DFT results

Hf(NEt2)4 adsorbed on hydroxylated monoclinic ZrO2(-111), with 4.5 bridging OH per nm², coverage 0.56 per nm², intact by r2SCAN+rVV10 (remark: at best metastable, as a reacted form is lower in r2SCAN+rVV10) → d_min(N_ads-Zr_surf) 2.56 angstrom, d_min(Hf_ads-O_surf) 2.26 angstrom, largest Hf-N bond length change upon adsorption 0.233 angstrom, largest C-N bond length change upon adsorption 0.040 angstrom, largest C-H bond length change upon adsorption -0.014 angstrom